Computed values

| crystal | symmetry | theory | average volume per atom [Å³ per atom] |
|---|---|---|---|
| ZrAu₂Zn | Fm3̄m, cubic | HSEsol | 17.4 |